{"compound": "free pair of neutral krypton and niobium atoms", "system": "lowest electronic state found, relative to the separate atoms", "method": "scalar-relativistic PBE0", "remark": "not checked against measurements", "interaction energy (0.3 Å apart) [eV]": 9261.8, "interaction energy (0.35 Å apart) [eV]": 6174.4, "interaction energy (0.4 Å apart) [eV]": 4315.5, "interaction energy (0.45 Å apart) [eV]": 3151.2, "interaction energy (0.5 Å apart) [eV]": 2268.8, "interaction energy (0.6 Å apart) [eV]": 1222.4}
{"compound": "free pair of neutral sulfur and potassium atoms", "system": "lowest electronic state found, relative to the separate atoms", "method": "scalar-relativistic ωB97M-V", "remark": "not checked against measurements", "interaction energy (0.45 Å apart) [eV]": 970.7, "interaction energy (0.5 Å apart) [eV]": 730.1, "interaction energy (0.6 Å apart) [eV]": 445.6, "interaction energy (0.7 Å apart) [eV]": 294.4, "interaction energy (0.8 Å apart) [eV]": 199.3, "interaction energy (0.9 Å apart) [eV]": 130.4}